{"formula": "a-SiO2 with 4.1 OH/nm²", "case": "etch step (*O)2SiF(OH) + HF(g) + HF(g) → (*O)2SiF2 + HF(g) + H2O(g) (HF replacing OH, with a second HF as the proton's relay), Si site with initial d(Si–F) = 1.59 Å and d(Si–O) = 1.59, 1.61, 1.63 Å, 1.45 nm² supercell", "xc": "r2SCAN+rVV10", "remark": "one patch of a glass that a learned potential made; one site of one small amorphous model; the reference surface relaxed to a lower form; the surface is metastable, as it has a lower form", "ZPE correction to E_a (from the adsorbed state) [eV]": -0.09, "ZPE correction to the transition-state energy (vs. separated reactants) [eV]": 0.08, "zero-point vibrational energy correction to the coadsorption energy of both reactants before reaction [eV]": 0.17, "ZPE(separated products) − ZPE(separated reactants) [eV]": 0.01}
{"formula": "otherwise hydrogen-terminated Si(111) surface", "case": "reaction CH3* + H* → CH4(g) (recombinative desorption) at two neighbouring top atoms (Si-CH3 and Si-H), cell area 1.15 nm²", "xc": "r2SCAN+rVV10", "zero-point correction to the activation barrier [eV]": -0.12}
{"formula": "otherwise clean Si(001)-(2×1) surface", "case": "reaction I* + H* → HI(g) (recombinative desorption) at the two atoms of one dimer (Ge-I and Ge-H), 2.36 nm² supercell", "xc": "r2SCAN+rVV10", "ZPE contribution to the activation energy [eV]": -0.07, "change in zero-point energy on reaction to the separated products [eV]": -0.09}